crystal, space group, system, method, calculated band gap [eV]
PtPdCu2, -, "(110) film, about 8 Å thick, with Ag for the outermost Cu", HSEsol, 0.0
CdSnHg2Se4, "Pmn2_1, #31", "(110)-oriented surface, 11.4 Å film", hybrid DFT (HSE06), 1.7
Sr2GeNAs, "P2_1/m, #11", "(010)-oriented surface, 5.9 Å film", DFT (LDA), 0.4
Mo3Pt2N, "P4_132, #213", -, TASK, 0.0